DFT results

crystal, symmetry, case, functional, remark, result
Mn3CdN, Pm-3m, in the unit cell of Mn3ZnN, PBEsol, -, magnetic moment per atom 0.8 μB/atom
La6Al2O, Fm-3m, +0.75% [110] uniaxial strain, MACE-MPA-0 (machine-learned potential), -, elastic strain energy 0.264 meV per atom; applied uniaxial stress (σ > 0 for tension) 0.403 GPa
CaMg2Se3, Immm, -, SCAN+rVV10, -, direction-averaged hole mass m_h (harmonic mean) 0.439 m_e
Al7P3As4, R3m, -, PBEsol, -, enthalpy of formation -0.5 eV/atom
Heusler MnRh2Ge, Fm-3m, -, r²SCAN, -, enthalpy of formation -0.6 eV/atom
VOsSb, F-43m, -, AM05, -, enthalpy of formation 0.0 eV/atom
K3RbBeAs2, R3m, -, r²SCAN, without LO-TO splitting, ω_max(Γ) 786 cm-1
cubic ReO3, Pm-3m, +0.5% uniaxial strain along [111], MS-B86bl, -, density of states within about 0.2 eV of the Fermi energy 0.225 states/eV per atom; mean Fermi velocity ⟨v_F⟩ 8.604 10⁵ m/s; elastic strain energy 0.175 meV per atom; applied uniaxial stress (σ > 0 for tension) 0.987 GPa